DFT results

## SrAgP (space group P63/mmc)
LDA results
remark: doubtful: the result may owe much to the strain of another method's geometry
calculated bandgap energy: 0.00 eV

## orthorhombic Hf3N2O3 (space group Cmcm)
PBEsol results
lowest optical phonon frequency at Γ (imaginary shown as negative): 86.88 cm^-1
direction-averaged lattice contribution to the thermal conductivity at 300 K: 15.04 W/(m K)
orientation-averaged phonon thermal conductivity at 300 K for isotopically pure material: 15.10 W/(m K)

## orthorhombic InPd5 (space group Cmmm)
r2SCAN results
remark: without LO-TO splitting
highest phonon wavenumber at q = 0 (without LO–TO splitting): 202 cm^-1

## orthorhombic CSi (space group Imm2)
r2SCAN results
lowest optical phonon frequency at Γ (imaginary shown as negative): 268.5 cm^-1
direction-averaged lattice contribution to the thermal conductivity at 300 K: 223.5 W/(m K)
orientation-averaged phonon thermal conductivity at 300 K for isotopically pure material: 244.2 W/(m K)
measured: CSi (6H, P63mc): thermal conductivity = 4.9 W/(cm K) (293 K, doping 1e17 cm-3)

## Fe2P-type BaCl2
r2SCAN results
static ε_r: 10.8
measured: BaCl2 (Pnma): static permittivity = 11.4 (293 K, anhydrous, at 60 MHz)

## monoclinic At6Br3LaSc2 (space group Cm)
PET-MAD-S 1.6+D3(BJ) (machine-learned potential) results
mean atomic volume: 38.2 Å³ per atom

## cubic S8SnSr6 (space group Fm-3m)
PET-MAD-S 1.6 (machine-learned potential) results
remark: without LO-TO splitting
highest phonon wavenumber at q = 0 (without LO–TO splitting): 266 cm^-1

## tetragonal Ba2F2HgTe2 (space group P-4m2)
PBEsol results
mean atomic volume: 27.3 Å³ per atom